First-principles data

Formula; Method; Remark; Work of separation without relaxation [J m-2]; out-of-plane spacing between the 2D layer and the electrode [Å]; Contact work function [eV]; Change in vacuum level upon adsorption of the 2D material [eV]
monolayer MoSe2 on graphite; r²SCAN+rVV10; -; 0.327; 3.54; 4.30; 0.218
monolayer WS2 on Re(10-10); r²SCAN+rVV10; -; 1.49; 2.31; 4.80; -0.269
HfSiS–MoS2 monolayer interface; r²SCAN+rVV10; -; 0.298; 3.30; 4.79; 0.126
monolayer PtTe2 on Sc(0001); r²SCAN+rVV10; the sheet didn't stay whole; 2.17; 2.35; 3.72; 0.908
Td-WTe2–MoSe2 monolayer interface; r²SCAN+rVV10; -; 0.274; 3.49; 4.59; 0.0837
NbN(100)–MoSSe monolayer (Se side down) interface; r²SCAN+rVV10; -; 0.931; 2.88; 3.19; 1.54
monolayer HfS2 on TaS2; r²SCAN+rVV10; -; 0.254; 3.30; 6.14; -0.0691
Pb(111)–Bi2Te3 monolayer interface; r²SCAN+rVV10; -; 0.421; 3.27; 3.83; 0.419
Cu(100)–α-In2Se3 monolayer (octahedral In down) interface; r²SCAN+rVV10; the sheet didn't stay whole; 1.62; 2.07; 4.66; -0.719
monolayer MoTe2 on Au(111); r²SCAN+rVV10; -; 0.784; 2.84; 5.15; -0.856
Pb(111)–MoSe2 monolayer interface; r²SCAN+rVV10; -; 0.441; 3.31; 3.77; 0.508
Pt(111)–SnO monolayer interface; r²SCAN+rVV10; the sheet didn't stay whole; 2.48; 2.21; 5.87; -1.86
Bi(0001)–BiOCl monolayer interface; r²SCAN+rVV10; -; 0.267; 2.96; 4.14; 0.338
Ca2N–GaS monolayer interface; r²SCAN+rVV10; -; 1.31; 2.30; 3.61; 0.347
In(101)–MoSSe monolayer (Se side down) interface; r²SCAN+rVV10; -; 0.434; 3.23; 3.88; 1.04
TiN(110)–WSSe monolayer (Se side down) interface; r²SCAN+rVV10; -; 0.989; 2.67; 3.06; 1.41
IrO2(110)–GaSe monolayer interface; r²SCAN+rVV10; -; 0.416; 2.29; 6.11; -0.479
Sb(01-12)–MoSi2N4 monolayer interface; r²SCAN+rVV10; -; 0.311; 3.54; 4.24; -0.274
monolayer SnO on TiTe2; r²SCAN+rVV10; -; 0.228; 3.74; 5.02; -0.241
ZrN(100)–SnSe monolayer interface; r²SCAN+rVV10; the sheet didn't stay whole; 1.35; 2.89; 2.25; 1.23
Nb2CS2–HfS2 monolayer interface; r²SCAN+rVV10; -; 0.273; 3.28; 5.70; -0.0233
monolayer HfSe2 on ZrN(100); r²SCAN+rVV10; -; 1.48; 2.82; 2.20; 2.54
HfSiS–WSe2 monolayer interface; r²SCAN+rVV10; -; 0.303; 3.43; 4.70; 0.0329
AuIn2(111)–TiS3 monolayer interface; r²SCAN+rVV10; -; 0.539; 2.75; 4.22; 0.705